Computed values

SnBrCl (Pnma) by r2SCAN+rVV10 → mass-specific isochoric heat capacity at 298 K 0.311 J g⁻¹ K⁻¹
KScHBP2O9 (P-1) by DFT (r2SCAN) → mass-specific isochoric heat capacity at 298 K 0.749 J g⁻¹ K⁻¹
monoclinic Cu2SiS3 (Cc) by DFT (r2SCAN) → mass-specific isochoric heat capacity at 298 K 0.520 J g⁻¹ K⁻¹
C₄H₁₂N₂S₂Zn (C2/c) by r2SCAN+rVV10 → mass-specific isochoric heat capacity at 298 K 0.897 J g⁻¹ K⁻¹
SrSiTeO₆ (P312) by DFT (r2SCAN) → mass-specific isochoric heat capacity at 298 K 0.453 J g⁻¹ K⁻¹
Na₃HoCl₆ (P2₁/c) by r2SCAN+rVV10 → mass-specific isochoric heat capacity at 298 K 0.532 J g⁻¹ K⁻¹
Zn2Al2S5 (P21) by DFT (r2SCAN) → mass-specific isochoric heat capacity at 298 K 0.562 J g⁻¹ K⁻¹
CuScOSe (P4/nmm) by DFT (r2SCAN) → mass-specific isochoric heat capacity at 298 K 0.429 J g⁻¹ K⁻¹
Y2ZnS4 (Fd-3m) by DFT (r2SCAN) → mass-specific isochoric heat capacity at 298 K 0.433 J g⁻¹ K⁻¹
MgCr2Se4 (Fd-3m) by DFT (r2SCAN) → mass-specific isochoric heat capacity at 298 K 0.364 J g⁻¹ K⁻¹
ScCrS₃ (R3̄) by DFT (r2SCAN) → mass-specific isochoric heat capacity at 298 K 0.574 J g⁻¹ K⁻¹
Tb₂O₂S (P3̄m1) by DFT (r2SCAN) → mass-specific isochoric heat capacity at 298 K 0.276 J g⁻¹ K⁻¹
Cu₂O(SeO₃) (P2₁/c) by DFT (r2SCAN) → mass-specific isochoric heat capacity at 298 K 0.498 J g⁻¹ K⁻¹
ZnIn₂Se₄ (P4̄2m) by r2SCAN+rVV10 → mass-specific isochoric heat capacity at 298 K 0.273 J g⁻¹ K⁻¹
LiNdTiO₄ (P4/nmm) by DFT (r2SCAN) → mass-specific isochoric heat capacity at 298 K 0.507 J g⁻¹ K⁻¹
Dy₂HfS₅ (Pnma) by DFT (r2SCAN) → mass-specific isochoric heat capacity at 298 K 0.275 J g⁻¹ K⁻¹
AgCoO₂ (P6₃/mmc) by r2SCAN+U → mass-specific isochoric heat capacity at 298 K 0.366 J g⁻¹ K⁻¹
CdGaSbSe (R3m) by r2SCAN+rVV10 → mass-specific isochoric heat capacity at 298 K 0.249 J g⁻¹ K⁻¹
MnB₄O₇ (Cmcm) by r2SCAN+U → mass-specific isochoric heat capacity at 298 K 0.721 J g⁻¹ K⁻¹
K3Zn2F7 (I4/mmm) by DFT (r2SCAN) → mass-specific isochoric heat capacity at 298 K 0.711 J g⁻¹ K⁻¹
Cu₂ScO₄ (I4₁/a) by DFT (r2SCAN) → mass-specific isochoric heat capacity at 298 K 0.561 J g⁻¹ K⁻¹
TaVO₄ (C2/m) by r2SCAN+U → mass-specific isochoric heat capacity at 298 K 0.376 J g⁻¹ K⁻¹
AgZn2InTe4 (I-42m) by r2SCAN+rVV10 → mass-specific isochoric heat capacity at 298 K 0.224 J g⁻¹ K⁻¹
C₁₀H₁₆O₄S₂ (P1̄) by r2SCAN+rVV10 → mass-specific isochoric heat capacity at 298 K 1.07 J g⁻¹ K⁻¹
RbSb2 (C2/m) by r2SCAN+rVV10 → mass-specific isochoric heat capacity at 298 K 0.223 J g⁻¹ K⁻¹
CaAs₂O₆ (P6₃/mcm) by DFT (r2SCAN) → mass-specific isochoric heat capacity at 298 K 0.539 J g⁻¹ K⁻¹
Mn₂(PO₄)Cl (Pna2₁) by r2SCAN+U → mass-specific isochoric heat capacity at 298 K 0.612 J g⁻¹ K⁻¹
BaSrAuSb (F4̄3m) by r2SCAN+rVV10 → mass-specific isochoric heat capacity at 298 K 0.181 J g⁻¹ K⁻¹
MnVF₄ (Cmmm) by r2SCAN+U → mass-specific isochoric heat capacity at 298 K 0.706 J g⁻¹ K⁻¹
Ca2WN3 (P-1) by DFT (r2SCAN) → mass-specific isochoric heat capacity at 298 K 0.386 J g⁻¹ K⁻¹
SrCaYRuO₆ (Pc) by DFT (r2SCAN) → mass-specific isochoric heat capacity at 298 K 0.485 J g⁻¹ K⁻¹
LiVO(PO₄) (Pnma) by r2SCAN+U → mass-specific isochoric heat capacity at 298 K 0.784 J g⁻¹ K⁻¹